Simulation summary

With binary-encounter-Bethe (BEB) theory on G0W0 levels//ωB97X-D3(BJ), we obtain for gaseous CCl2 (name: dichloromethylene) (remark: not checked against measurements) an electron energy E$_{max}$ at peak ionization cross section of 71 eV.
Calculations on gaseous SiOCl (name: chlorooxosilicon) with binary-encounter-Bethe (BEB) theory on G0W0 levels//ωB97X-D3(BJ) (remark: not checked against measurements) yield an electron energy E$_{max}$ at peak ionization cross section of 74 eV.
With binary-encounter-Bethe (BEB) theory on G0W0 levels//ωB97X-D3(BJ), we obtain for gaseous Me2C=CH2 (name: isobutene) (remark: not checked against measurements) an electron energy E$_{max}$ at peak ionization cross section of 72 eV.
Calculations on gaseous H2NCH2CH2NH2 (name: ethylenediamine) with binary-encounter-Bethe (BEB) theory on G0W0 levels//ωB97X-D3(BJ) (remark: not checked against measurements) yield an electron energy E$_{max}$ at peak ionization cross section of 76 eV.